DFT results

| Formula | System | Functional | Remark | Separation above the conduction band edge of the valley at 0.25 of the way from K to H, undoped host [eV] | Change in the conduction valley energy at 0.25 of the K→H path relative to the band edge due to doping [eV] | Depth of the K valence valley below the VBM, undoped host [eV] | Doped-minus-undoped depth of the valence valley at K below the valence band edge [eV] |
|---|---|---|---|---|---|---|---|
| 2H-WSe<sub>2</sub> (P63/mmc) with 6.25% of the Se atoms replaced by F (2.0×10²¹ cm⁻³) | bulk layered host, neutral dopants in periodic supercell geometry, lattice held at undoped r2SCAN+rVV10 values, site sym. m, w/o SOC | HSE06 on r2SCAN+rVV10 geometries | not checked against measurements; another form is close in energy, and other methods may prefer it | 0.260 | -0.006 | 0.192 | 0.002 |
| 2H-MoSe<sub>2</sub> (space group P63/mmc) with Br replacing 2.08% of the Se atoms (6.7×10²⁰ cm⁻³) | non-SOC calculation, bulk layered phase, ordered array of charge-neutral dopants, undoped lattice constants from r2SCAN+rVV10 | LAK on r2SCAN+rVV10 geometries | not checked against measurements | 0.172 | 0.069 | 0.315 | -0.008 |